First-principles data

ordered CaMg₁.₅Zn₀.₅ (space group R3̄m), neutral oxygen in an interstitial position (Oᵢ), 24-atom cell by PBEsol+U → density of states within about 0.4 eV of the Fermi level 0.595 states/eV per atom
SnGe8C (space group Cm), In substituting for Ge (site 4 of 8), 1 in 24 by DFT (r2SCAN) → density of states within about 0.4 eV of the Fermi level 0.130 states/eV per atom
Hf₂FeIr (space group Fm3̄m), substitutional manganese impurity at the iron site (Mn_{Fe}), 1 in 8 by DFT (r2SCAN) → density of states within about 0.4 eV of the Fermi level 0.413 states/eV per atom, spin polarisation near the Fermi level 42.01 %, net spin moment of the cell 6.992 μB, largest spin moment on one atom 1.898 μB
VTaO4 (space group P2/c), neutral O vacancy (next to 1 Ta and 2 V), 24-atom cell by DFT-PBEsol → density of states within about 0.4 eV of the Fermi level 0.471 states/eV per atom, spin polarisation near the Fermi level 86.54 %, net spin moment of the cell 8 μB, largest spin moment on one atom 1.563 μB